Computed values

Q: What does DFT-PBEsol give for V(Mn)⁰ (site 2 of 2) in MgMn₂P₂O₈F₂ (P1) (30-atom simulation cell, with respect to the elemental phases) (remark: doubtful: the cell isn't fully relaxed)?
A: The formation enthalpy is 5.11 eV.

Task: estimate the DFT-HSE06 result for the (100) facet of SrRuP (P4/nmm) (thickness t = 8.0 Å) (remark: doubtful: it includes the strain energy of another functional's geometry).
Answer: surface energy 1.23 J/m2

Task: estimate the rev-vdW-DF2 result for Hg substituting for Sb in rhombohedral Sb2Te3 (R-3m) (1 in 14).
Answer: ΔE_sub 0.53 eV

Q: What does WC give for Nb₃Ga₂C (P4₁32) (remark: doubtful: it includes the strain energy of another functional's geometry)?
A: The formation energy is -0.50 eV per atom.